HSE06 on r2SCAN geometries gives a Zn atom (bonded to 5 O and 1 H; to 5 O without the defect; 1.82 Å from the defect) at interstitial H (charge -1; as H on metal; nearest metals Ga at 1.6 Å, Zn at 1.8 Å, Ga at 2.9 Å, Ga at 3.2 Å and Zn at 3.2 Å) in non-crystalline Ga-Zn oxide of metal composition Ga:Zn = 2:1 (remark: such values missed their lab check; a learned potential made the glass; usually not the lowest form at this charge) a ⁶⁷Zn quadrupole coupling C_Q (eQV_zz/h) of -22.3 MHz.
HSE06 on r2SCAN geometries predicts that a Zn atom (bonded to 4 O; 3.30 Å from the defect) at an O vacancy with one H 2.9 Å away (charge -1; as H on metal; the missing O was bonded to 4 Zn; the metals nearest to the vacant site are Zn at 1.1 Å, Zn at 1.6 Å, Zn at 2.2 Å, Zn at 3.2 Å and Zn at 3.3 Å) in amorphous In-Ga-Zn oxide (In:Ga:Zn = 1:1:4) (remark: such values missed their lab check; a learned potential made the glass; metals trap two of the electrons, and in HSE06 such forms are almost never as stable as charge +1; includes a lasting rearrangement of the glass) has a ⁶⁷Zn quadrupole coupling C_Q (eQV_zz/h) of -12.8 MHz.
LAK on r2SCAN geometries gives a Zn atom (bonded to 4 O; 3.06 Å from the defect) at interstitial H (charge -1; as H on metal; nearest metals Zn at 1.6 Å, Zn at 1.7 Å, Zn at 2.8 Å, Zn at 3.1 Å and Zn at 3.2 Å) in non-crystalline In-Zn oxide of metal composition In:Zn = 1:3 (remark: such values missed their lab check; a learned potential made the glass; usually not the lowest form at this charge; includes a lasting rearrangement of the glass) a ⁶⁷Zn quadrupole coupling C_Q (eQV_zz/h) of 25.0 MHz.
HSE06 on r2SCAN geometries gives a Zn atom (bonded to 4 O; 2.28 Å from the defect) at interstitial H (charge +1; as a hydroxyl; nearest metals Zn at 2.3 Å, Ga at 2.5 Å, Zn at 2.5 Å, In at 2.7 Å and Ga at 2.9 Å) in amorphous In-Ga-Zn-O (In:Ga:Zn = 2:1:2) (remark: such values missed their lab check; a learned potential made the glass) a ⁶⁷Zn quadrupole coupling C_Q (eQV_zz/h) of 25.2 MHz.
HSE06 on r2SCAN geometries gives a Zn atom (bonded to 4 O; 3.97 Å from the defect) at an O vacancy holding one H (charge -1; as H on metal; the missing O was bonded to 1 Ga and 2 Zn; nearest metals Zn at 1.4 Å, Ga at 1.6 Å, Zn at 2.3 Å, Zn at 3.2 Å and Zn at 3.3 Å) in non-crystalline Ga-Zn oxide of metal composition Ga:Zn = 1:2 (remark: such values missed their lab check; a learned potential made the glass; metals trap two of the electrons, and in HSE06 such forms are almost never as stable as charge +1) a ⁶⁷Zn quadrupole coupling C_Q (eQV_zz/h) of 21.5 MHz.
HSE06 on r2SCAN geometries gives a Zn atom (with a share of the trapped electrons; neighbours O at 1.95, 1.98 and 2.02 Å; nearest metal In at 2.63 Å; 2.2 Å from the defect) at an O vacancy holding one H (charge -1; as H on metal; the missing O was bonded to 1 In, 1 Ga and 1 Zn; nearest metals Ga at 1.7 Å, In at 2.0 Å, Zn at 2.2 Å, Ga at 3.2 Å and Ga at 3.7 Å) in amorphous In-Ga-Zn oxide (In:Ga:Zn = 1:4:1) (remark: such values missed their lab check; a learned potential made the glass; metals trap two of the electrons, and in HSE06 such forms are almost never as stable as charge +1; the sign means little, as η is near 1) a ⁶⁷Zn quadrupole coupling C_Q (eQV_zz/h) of 25.1 MHz and an electric field gradient asymmetry parameter of 0.97.
DFT (r2SCAN) gives a Zn atom (bonded to 4 O; 3.20 Å from the defect) at an O vacancy with one H 2.3 Å away (charge -1; as H on metal; the missing O was bonded to 1 Ga and 3 Zn; the metals nearest to the vacant site are Ga at 1.5 Å, Zn at 1.7 Å, Zn at 1.7 Å, Zn at 2.6 Å and In at 3.4 Å) in amorphous In-Ga-Zn-O (In:Ga:Zn = 1:3:6) (remark: such values missed their lab check; a learned potential made the glass; metals trap two of the electrons, and in HSE06 such forms are almost never as stable as charge +1) a ⁶⁷Zn quadrupole coupling C_Q (eQV_zz/h) of -17.2 MHz and an electric field gradient asymmetry parameter of 0.77.
LAK on r2SCAN geometries predicts that a Zn atom (bonded to 4 O; 3.48 Å from the defect) (the higher in coupling of 2 such) at an O vacancy with one H 2.8 Å away (charge -1; as H on metal; the missing O was bonded to 1 Ga and 2 Zn; the metals nearest to the vacant site are Zn at 1.5 Å, Ga at 1.6 Å, Zn at 1.9 Å, Zn at 3.2 Å and Zn at 3.5 Å) in non-crystalline Ga-Zn oxide of metal composition Ga:Zn = 1:5 (remark: such values missed their lab check; a learned potential made the glass; metals trap two of the electrons, and in HSE06 such forms are almost never as stable as charge +1) has a ⁶⁷Zn quadrupole coupling C_Q (eQV_zz/h) of 21.0 MHz.
LAK on r2SCAN geometries gives a Zn atom (bonded to 5 O; to 4 O without the defect; 3.34 Å from the defect) at an O vacancy (charge +2; the missing O was bonded to 2 In and 2 Zn; nearest metals In at 2.1 Å, In at 2.2 Å, Zn at 2.4 Å, Zn at 2.7 Å and Zn at 3.3 Å) in non-crystalline In-Zn oxide of metal composition In:Zn = 1:1 (remark: such values missed their lab check; a learned potential made the glass) a ⁶⁷Zn quadrupole coupling C_Q (eQV_zz/h) of 16.6 MHz.
LAK on r2SCAN geometries predicts that a Zn atom (bonded to 4 O; 2.91 Å from the defect) at interstitial H (charge -1; as a hydroxyl; nearest metals Ga at 2.4 Å, In at 2.5 Å, Ga at 2.7 Å, Zn at 2.7 Å and In at 2.7 Å) in amorphous In-Ga-Zn-O (In:Ga:Zn = 2:1:1) (remark: such values missed their lab check; a learned potential made the glass; metals trap two of the electrons, and in HSE06 such forms are almost never as stable as charge +1; includes a lasting rearrangement of the glass) has a ⁶⁷Zn quadrupole coupling C_Q (eQV_zz/h) of 11.0 MHz.
HSE06 on r2SCAN geometries gives a Zn atom (bonded to 4 O; 3.96 Å from the defect) at an O vacancy with one H 2.9 Å away (charge -1; as H on metal; the missing O was bonded to 3 In; the metals nearest to the vacant site are In at 1.9 Å, In at 1.9 Å, In at 2.0 Å, Zn at 2.9 Å and Ga at 3.5 Å) in amorphous InGaZnO4 quenched at 3 K/ps (remark: such values missed their lab check; a learned potential made the glass; metals trap two of the electrons, and in HSE06 such forms are almost never as stable as charge +1; includes a lasting rearrangement of the glass) a ⁶⁷Zn quadrupole coupling C_Q (eQV_zz/h) of 20.2 MHz.
LAK on r2SCAN geometries predicts that a Zn atom (bonded to 4 O at 1.91 to 2.03 Å) (the 2nd highest in coupling of 3 such) in non-crystalline In-Zn oxide of metal composition In:Zn = 1:5 (defect-free, quenched sample 4) (remark: such values missed their lab check; a learned potential made the glass) has a ⁶⁷Zn quadrupole coupling C_Q (eQV_zz/h) of -18.0 MHz.
LAK on r2SCAN geometries predicts that a Zn atom (bonded to 4 O at 1.91 to 1.98 Å) in non-crystalline In-Zn oxide of metal composition In:Zn = 2:1 (defect-free, quenched sample 4) (remark: such values missed their lab check; a learned potential made the glass) has a ⁶⁷Zn quadrupole coupling C_Q (eQV_zz/h) of -12.4 MHz.
r2SCAN with semicore states predicts that a Zn atom (bonded to 4 O at 1.94 to 2.11 Å) in non-crystalline Ga-Zn oxide of metal composition Ga:Zn = 5:1 (defect-free, quenched sample 4) (remark: such values missed their lab check; a learned potential made the glass) has a ⁶⁷Zn quadrupole coupling C_Q (eQV_zz/h) of 23.7 MHz.
HSE06 on r2SCAN geometries predicts that a Zn atom (bonded to 5 O; to 4 O without the defect; 2.52 Å from the defect) at interstitial H (charge -1; as a hydroxyl; nearest metals Zn at 2.4 Å, Zn at 2.5 Å, In at 2.9 Å, Zn at 3.0 Å and In at 3.1 Å) in amorphous In-Zn oxide (In:Zn = 1:2) (remark: such values missed their lab check; a learned potential made the glass; it may ionize in a larger cell; metals trap two of the electrons, and in HSE06 such forms are almost never as stable as charge +1; includes a lasting rearrangement of the glass) has a ⁶⁷Zn quadrupole coupling C_Q (eQV_zz/h) of 20.3 MHz.
LAK on r2SCAN geometries gives a Zn atom (bonded to 5 O at 1.95 to 2.30 Å) in amorphous Ga-Zn oxide (Ga:Zn = 1:1) (defect-free, quenched sample 4) (remark: such values missed their lab check; a learned potential made the glass) a ⁶⁷Zn quadrupole coupling C_Q (eQV_zz/h) of 32.4 MHz.
DFT (r2SCAN) predicts that a Zn atom (bonded to 4 O; 2.94 Å from the defect) at an O vacancy (charge 0; the missing O was bonded to 1 In and 2 Ga; nearest metals Ga at 1.6 Å, In at 1.7 Å, Ga at 2.2 Å, Zn at 2.9 Å and In at 3.1 Å) in amorphous In-Ga-Zn-O (In:Ga:Zn = 2:3:1) (remark: such values missed their lab check; a learned potential made the glass) has a ⁶⁷Zn quadrupole coupling C_Q (eQV_zz/h) of 20.6 MHz and an electric field gradient asymmetry parameter of 0.37.
HSE06 on r2SCAN geometries gives a Zn atom (bonded to 4 O; 2.80 Å from the defect) at interstitial H (charge -1; as a hydroxyl; nearest metals Zn at 2.6 Å, In at 2.7 Å, Ga at 2.8 Å, Zn at 2.8 Å and In at 2.8 Å) in amorphous In-Ga-Zn-O (In:Ga:Zn = 5:1:6) (remark: such values missed their lab check; a learned potential made the glass; it may ionize in a larger cell; metals trap two of the electrons, and in HSE06 such forms are almost never as stable as charge +1) a ⁶⁷Zn quadrupole coupling C_Q (eQV_zz/h) of 45.3 MHz.
HSE06 on r2SCAN geometries gives a Zn atom (bonded to 4 O; 2.94 Å from the defect) at an O vacancy (charge +2; the missing O was bonded to 2 In, 1 Ga and 1 Zn; nearest metals In at 2.4 Å, In at 2.5 Å, Ga at 2.6 Å, Zn at 2.9 Å and Zn at 3.0 Å) in amorphous In-Ga-Zn-O (In:Ga:Zn = 3:2:1) (remark: such values missed their lab check; a learned potential made the glass) a ⁶⁷Zn quadrupole coupling C_Q (eQV_zz/h) of 27.9 MHz.
r2SCAN with semicore states gives a Zn atom (bonded to 4 O at 1.88 to 2.32 Å) in amorphous In-Ga-Zn-O (In:Ga:Zn = 1:1:2) (defect-free, quenched sample 7) (remark: such values missed their lab check; a learned potential made the glass) a ⁶⁷Zn quadrupole coupling C_Q (eQV_zz/h) of 35.6 MHz.
LAK on r2SCAN geometries predicts that a Zn atom (bonded to 5 O; 2.49 Å from the defect) at interstitial H (charge +1; as a hydroxyl; nearest metals Zn at 2.4 Å, Zn at 2.5 Å, Zn at 2.5 Å, In at 2.6 Å and In at 2.7 Å) in amorphous In-Ga-Zn-O (In:Ga:Zn = 5:1:3) (remark: such values missed their lab check; a learned potential made the glass; the structure isn't a minimum in HSE06; includes a lasting rearrangement of the glass; the sign means little, as η is near 1) has a ⁶⁷Zn quadrupole coupling C_Q (eQV_zz/h) of 13.7 MHz.
DFT (r2SCAN) predicts that a Zn atom (bonded to 4 O; 3.07 Å from the defect) at an O vacancy holding one H (charge +1; as H on metal; the missing O was bonded to 1 In, 1 Ga and 1 Zn; nearest metals Zn at 1.9 Å, In at 2.2 Å, In at 3.0 Å, Zn at 3.1 Å and Zn at 3.1 Å) in amorphous In-Ga-Zn-O (In:Ga:Zn = 2:1:3) (remark: such values missed their lab check; a learned potential made the glass; includes a lasting rearrangement of the glass; the sign means little, as η is near 1) has a ⁶⁷Zn quadrupole coupling C_Q (eQV_zz/h) of -19.3 MHz and an electric field gradient asymmetry parameter of 1.
DFT (r2SCAN) predicts that a Zn atom (bonded to 4 O; 3.77 Å from the defect) at an O vacancy holding two H (charge +2; as one H on metal and a hydroxyl; the missing O was bonded to 1 In and 2 Ga; nearest metals Ga at 1.9 Å, Ga at 2.2 Å, In at 2.8 Å, In at 3.4 Å and In at 3.5 Å) in amorphous In-Ga-Zn oxide (In:Ga:Zn = 3:1:1) (remark: such values missed their lab check; a learned potential made the glass) has a ⁶⁷Zn quadrupole coupling C_Q (eQV_zz/h) of -20.1 MHz and an electric field gradient asymmetry parameter of 0.54.